Simulation summary

YRhAs (space group Pnma) / r²SCAN / mean atomic volume 18.4 Å^3/atom